DFT results

| formula | space group | theory | remark | formation energy [eV/atom] |
|---|---|---|---|---|
| InGaN2 | Pmmn | PET-OMat-S (machine-learned potential) | doubtful: it includes the strain energy of another functional's geometry | -0.02 |